Computed values

| Crystal | Symmetry | Method | Result |
|---|---|---|---|
| Al3Mn4Cr | P4/mmm | DFT (r2SCAN) | electrons per atom (filled shells, Cr 3d) 5.0; band centre from the Fermi level (filled shells, Cr 3d) -2.56 eV; electrons per atom (filled shells, Mn 3d) 5.8; band centre from the Fermi level (filled shells, Mn 3d) -2.51 eV; electrons per atom (filled shells, Al 3p) 2.5; band centre from the Fermi level (filled shells, Al 3p) -3.62 eV |
| PaOI2 | R3m | r2SCAN+rVV10 | electrons per atom (filled shells, I 5p) 5.1; band centre from the valence band top (filled shells, I 5p) -3.42 eV |
| SrPtCuIn5 | Imm2 | DFT (r2SCAN) | electrons per atom (filled shells, Pt 5d) 9.1; band centre from the Fermi level (filled shells, Pt 5d) -3.52 eV; electrons per atom (filled shells, Cu 3d) 9.7; band centre from the Fermi level (filled shells, Cu 3d) -3.44 eV; electrons per atom (filled shells, In 5s) 1.2; band centre from the Fermi level (filled shells, In 5s) -5.77 eV |
| ScIn2Sn | P4/mmm | DFT (r2SCAN) | electrons per atom (filled shells, Sn 5s) 1.5; band centre from the Fermi level (filled shells, Sn 5s) -7.18 eV; electrons per atom (filled shells, Sn 5p) 2.6; band centre from the Fermi level (filled shells, Sn 5p) -3.34 eV |
| C11H16N6O6 | P-1 | r2SCAN+rVV10 | electrons per atom (filled shells, N 2p) 4.0; band centre from the valence band top (filled shells, N 2p) -4.66 eV |
| BiMg | P2_12_12_1 | r2SCAN+rVV10 | electrons per atom (filled shells, Bi 6s) 1.9; band centre from the valence band top (filled shells, Bi 6s) -10.66 eV; electrons per atom (filled shells, Bi 6p) 4.2; band centre from the valence band top (filled shells, Bi 6p) -2.18 eV |
| GaAlGe | F-43m | DFT (r2SCAN) | electrons per atom (filled shells, Ga 4s) 1.3; band centre from the Fermi level (filled shells, Ga 4s) -5.43 eV; electrons per atom (filled shells, Ga 4p) 1.7; band centre from the Fermi level (filled shells, Ga 4p) -4.18 eV; electrons per atom (filled shells, Al 3p) 2.0; band centre from the Fermi level (filled shells, Al 3p) -5.06 eV |
| Er2NdNa3S6 | C2/m | DFT (r2SCAN) | electrons per atom (filled shells, Nd 5d) 1.8; electrons per atom (filled shells, Er 5d) 1.8; electrons per atom (filled shells, S 3p) 4.9; band centre from the valence band top (filled shells, S 3p) -1.50 eV |
| BaN | C2/m | r2SCAN+rVV10 | electrons per atom (filled shells, Ba 5p) 5.9; band centre from the Fermi level (filled shells, Ba 5p) -13.78 eV; electrons per atom (filled shells, N 2p) 3.8; band centre from the Fermi level (filled shells, N 2p) -4.46 eV |
| Ba3Tb2IrO9 | P-3m1 | DFT (r2SCAN) | electrons per atom (filled shells, Ba 5p) 5.9; band centre from the valence band top (filled shells, Ba 5p) -11.33 eV; electrons per atom (filled shells, Tb 5d) 1.4; band centre from the valence band top (filled shells, Tb 5d) -2.38 eV; electrons per atom (filled shells, Ir 5d) 6.0; band centre from the valence band top (filled shells, Ir 5d) -4.97 eV |
| Be2SeS | P-4m2 | DFT (r2SCAN) | electrons per atom (filled shells, Se 4p) 4.3; band centre from the valence band top (filled shells, Se 4p) -2.56 eV; electrons per atom (filled shells, S 3p) 4.5; band centre from the valence band top (filled shells, S 3p) -3.17 eV |
| CoMnCrSi | F-43m | DFT (r2SCAN) | electrons per atom (filled shells, Si 3p) 3.1; band centre from the Fermi level (filled shells, Si 3p) -4.81 eV |
| Mg4RhPtSn2 | P-6m2 | DFT (r2SCAN) | electrons per atom (filled shells, Rh 4d) 8.8; band centre from the Fermi level (filled shells, Rh 4d) -2.48 eV; electrons per atom (filled shells, Pt 5d) 9.3; band centre from the Fermi level (filled shells, Pt 5d) -3.97 eV; electrons per atom (filled shells, Sn 5s) 1.6; band centre from the Fermi level (filled shells, Sn 5s) -8.04 eV |
| RhK3Cl6 | P2_1/c | r2SCAN+rVV10 | electrons per atom (filled shells, K 3p) 6.0; band centre from the valence band top (filled shells, K 3p) -12.18 eV; electrons per atom (filled shells, Rh 4d) 7.6; band centre from the valence band top (filled shells, Rh 4d) -1.86 eV; electrons per atom (filled shells, Cl 3p) 5.5; band centre from the valence band top (filled shells, Cl 3p) -2.30 eV |
| TiEuN2 | Pmmn | DFT (r2SCAN) | electrons per atom (filled shells, N 2p) 4.1; band centre from the Fermi level (filled shells, N 2p) -4.00 eV |
| AlZnPtRh | P4mm | DFT (r2SCAN) | electrons per atom (filled shells, Al 3p) 2.3; band centre from the Fermi level (filled shells, Al 3p) -4.89 eV |
| ZnAl2Se3S | P1 | DFT (r2SCAN) | electrons per atom (filled shells, Zn 3d) 10; band centre from the valence band top (filled shells, Zn 3d) -6.15 eV; electrons per atom (filled shells, Al 3p) 1.6; electrons per atom (filled shells, Se 4p) 4.7; band centre from the valence band top (filled shells, Se 4p) -2.06 eV; electrons per atom (filled shells, S 3p) 4.9 |
| In4MnSr | Cmcm | DFT (r2SCAN) | electrons per atom (filled shells, Mn 3d) 5.5; band centre from the Fermi level (filled shells, Mn 3d) -3.40 eV; electrons per atom (filled shells, In 5s) 1.3; band centre from the Fermi level (filled shells, In 5s) -5.31 eV; electrons per atom (filled shells, In 5p) 2.2; band centre from the Fermi level (filled shells, In 5p) -2.74 eV |
| C24H36F3NO2 | P1 | r2SCAN+rVV10 | electrons per atom (filled shells, N 2p) 3.5; band centre from the valence band top (filled shells, N 2p) -3.65 eV; electrons per atom (filled shells, F 2p) 5.1; band centre from the valence band top (filled shells, F 2p) -6.49 eV |
| PaTlK2Te4 | P2/m | r2SCAN+rVV10 | electrons per atom (filled shells, K 3p) 6.0; band centre from the valence band top (filled shells, K 3p) -14.19 eV; electrons per atom (filled shells, Tl 6s) 1.9; band centre from the valence band top (filled shells, Tl 6s) -4.40 eV; electrons per atom (filled shells, Tl 6p) 1.2; electrons per atom (filled shells, Pa 6d) 2.8 |
| ZnBa3Si3 | Imm2 | DFT (r2SCAN) | electrons per atom (filled shells, Ba 5p) 6.0; band centre from the Fermi level (filled shells, Ba 5p) -13.97 eV; electrons per atom (filled shells, Zn 3d) 10; band centre from the Fermi level (filled shells, Zn 3d) -7.45 eV; electrons per atom (filled shells, Si 3p) 3.8; band centre from the Fermi level (filled shells, Si 3p) -2.08 eV |
| GaIn2CeBr6 | P2_1/c | r2SCAN+U | electrons per atom (filled shells, Ga 4s) 1.9; band centre from the valence band top (filled shells, Ga 4s) -3.27 eV; electrons per atom (filled shells, Ga 4p) 0.9; electrons per atom (filled shells, Br 4p) 5.3; band centre from the valence band top (filled shells, Br 4p) -2.39 eV |
| TiSi2 | Pnma | DFT (r2SCAN) | electrons per atom (filled shells, Ti 3d) 3.2; band centre from the Fermi level (filled shells, Ti 3d) -2.36 eV; electrons per atom (filled shells, Si 3p) 2.8; band centre from the Fermi level (filled shells, Si 3p) -4.38 eV |
| TlPaS3 | R-3 | r2SCAN+rVV10 | electrons per atom (filled shells, Tl 6s) 1.9; band centre from the valence band top (filled shells, Tl 6s) -4.13 eV; electrons per atom (filled shells, Tl 6p) 0.8; electrons per atom (filled shells, Pa 6d) 2.7; electrons per atom (filled shells, Pa 5f) 1.6; band centre from the valence band top (filled shells, Pa 5f) -1.74 eV |